DFT results

Calculations on the N–P complex (N_S–P_S) in molybdenite (molybdenum disulfide) (P6_3/mmc) (2H polytype, at the measured lattice, charge 0, atom: Mo with 1 N at 2.00 Å, 4 S at 2.37 to 2.39 Å and 1 P at 2.42 Å, 2.0 Å from the defect) with HSE06 ΔSCF on r²SCAN geometries (remark: such values missed their lab check, which had only other elements) yield a Mo 3d XPS chemical shift relative to the defect-free host of -0.13 eV.